compound & symmetry & case & functional & remark & result \\
\hline
isolated neutral Xe–Hf atom pair & - & most stable electronic state found, E = 0 for the dissociated atoms & scalar-relativistic CCSD(T) & not checked against measurements; lacks spin-orbit coupling, which matters here & interatomic potential at 2 Å 8.457 eV; interatomic potential at 2.2 Å 4.250 eV; interatomic potential at 2.4 Å 2.107 eV; interatomic potential at 2.6 Å 1.067 eV; interatomic potential at 2.8 Å 0.573 eV; interatomic potential at 3 Å 0.332 eV \\
a 5-atom Au cluster on hydroxylated α-Al2O3(0001), with 15.3 bridging OH per nm² & - & unreacted with the surface & r2SCAN+rVV10 & this method missed its lab check; a larger cell may hold a lower, longer shape; the flat form isn't level & energy of the heaped or upright form less the flat-lying form -0.47 eV \\
Al$_{5}$W & P6$_{3}$22 & chlorine substituting for aluminum, aluminum site at Wyckoff position 2b & LAK + defect scattering theory & not checked against measurements; only the initial slope, as a whole at.% may add far less & isotropic average of the dilute-limit defect resistivity per at.% 15.6 μΩ cm per at.% \\
monoclinic zirconia & P2$_{1}$/c & Hg substituting for Zr (HgZr), total magnetic moment 1 μB for q = -1 and 0 μB for q = -2 & HSE06 & one charge is never the lowest (negative U); such energies were too low in their lab check & vertical emission energy for radiative capture of an electron by the defect in charge state -1 2.97 eV; vertical absorption energy for exciting an electron from the defect at charge -2 to the conduction band 4.76 eV \\
amorphous Ga-Zn oxide (Ga:Zn = 1:5) & - & O atom (bonded to 2 Ga and 2 Zn; 3.49 Å from the defect) at an O vacancy (charge 0; the missing O was bonded to 1 Ga and 2 Zn; nearest metals Ga at 1.6 Å, Zn at 1.6 Å, Zn at 1.7 Å, Zn at 3.2 Å and Ga at 3.3 Å) & r2SCAN & such values missed their lab check; a learned potential made the glass & electric quadrupole coupling constant C_Q of the O-17 nucleus -1.89 MHz; asymmetry parameter of the nuclear quadrupole interaction 0.42 \\
gas-phase reaction GeMe3(OSiH3) → GeMe2(OSiH3) + Me & - & - & a collision-limit estimate on ωB97M-V//PBE0-D3(BJ) & not checked against measurements & log10 of an upper bound on the high-pressure rate constant in s⁻¹ at 200 °C -18.7; log10 of an upper bound on the high-pressure rate constant in s⁻¹ at 300 °C -12.2; log10 of an upper bound on the high-pressure rate constant in s⁻¹ at 400 °C -7.7 \\
isolated neutral Cd–Bi atom pair & - & lowest state found, classical two-body scattering using the repulsive portion of V(R), COM collision energy & scalar-relativistic MP2 & not checked against measurements & transport cross section at 100 eV 5.87 Å²; transport cross section at 300 eV 3.91 Å² \\
SiH2SiH2 adsorbed on Si-terminated HfSi(210) (axes b < c < a) & - & - & rev-vdW-DF2 & - & net charge of the adsorbed species by Bader analysis -0.74 e; adsorbate-induced work function change, one adsorbate per 1.07 nm² -0.17 eV; wavenumber of the stiffest harmonic adsorbate mode 2126 cm-1 \\
H on O's site in a stack of amorphous HfO2 between W(110) electrodes with 6.2 more O per nm² & - & 1.3 Å from the electrode's outer plane at interface 1, at a site bonded to 1 Hf + 2 W, 8.8×10¹³ per cm² & PBEsol & one site in one model; only its sign was checked against measurements & Δφ$_{bn}$ (positive if EWF rises) -0.05 eV \\
5-fold site of α-AlF$_{3}$(01$\bar{1}$2) & - & reaction Al* + 3 F* + Hhfac(g) → Al vacancy + AlF2(hfac)(g) + HF(g) at a top Al atom (originally bonded to 5 F), 1.92 nm² surface cell & HSE06-D3(BJ)//r2SCAN+rVV10 & r2SCAN+rVV10 missed its lab check on which materials etch & energy of the overall reaction per atom removed 4.30 eV \\
N in place of one Si atom 0.4 Å below the Sc-terminated ScSi(010) surface & - & axes c < a < b, N relaxes off the site & r2SCAN+rVV10 on rescaled rev-vdW-DF2 geometries & the same calculation in rev-vdW-DF2 missed its lab check on pure metals; run without spin, though it may be magnetic; a host atom moved far off its site & energy change on replacing one silicon atom with nitrogen drawn from gaseous NH$_{3}$ less 3/2 H$_{2}$, the removed atom going to solid silicon 1.22 eV; seg. energy (ref. like site at depth 5.4 Å, negative favors this site) -0.55 eV \\
cluster of 4 Cu atoms on Si(111) terminated by a single H on each top Si atom & - & - & r2SCAN+rVV10 & this method missed its lab check; reactions weren't searched for, so a lower one may exist & ΔE (surface-bond-breaking vs lowest-energy intact configuration) -0.74 eV \\
amorphous Ni3Si & - & melt-quenched & PBEsol & one sample is partly crystalline; a learned potential made the glass & typical spacing between each silicon atom and the closest other silicon atom 2.90 Å; typical distance from Si to its nearest Ni neighbor 2.23 Å; typical spacing between each nickel atom and the closest other nickel atom 2.39 Å \\
gaseous SiClBr & - & name: bromochlorosilylene & binary-encounter-Bethe (BEB) theory on Hartree-Fock orbitals with an ωB97M-V threshold & not checked against measurements & electron-impact total ionization cross section (TICS) at 10 eV 0.0295 Å²; electron-impact total ionization cross section (TICS) at 12 eV 0.486 Å²; electron-impact total ionization cross section (TICS) at 15 eV 1.97 Å²; electron-impact total ionization cross section (TICS) at 20 eV 4.66 Å²; electron-impact total ionization cross section (TICS) at 30 eV 7.89 Å²; electron-impact total ionization cross section (TICS) at 50 eV 10.1 Å² \\
amorphous InGaZnO4 & - & In atom (bonded to 6 O; 3.92 Å from the defect) at an O vacancy (charge 0; the missing O was bonded to 1 In and 3 Zn; nearest metals Zn at 1.6 Å, In at 1.7 Å, Zn at 1.8 Å, Zn at 2.8 Å and Zn at 3.3 Å) & LAK on r2SCAN geometries & such values missed their lab check, which had only other elements; a learned potential made the glass; includes a lasting rearrangement of the glass; the sign means little, as η is near 1 & C_Q(¹¹⁵In) -110 MHz \\
α-cristobalite SiO$_{2}$(101) slab with single (Q3) silanols at a coverage of 4.9 nm⁻² & - & C atom (in C8H11O2Si; bonded to 2 C and Si) of the adsorbed product of the step O-H* + SiPh(OMe)3 → O-SiPh(OMe)2* + MeOH, θ = 0.61 nm⁻² & PBEsol ΔSCF on r2SCAN+rVV10 geometries & not checked against measurements; the product may have lower forms & core-level C 1s binding-energy shift (relative to C bonded to 2 C and Si in gaseous SiPh(OMe)3) 0.26 eV \\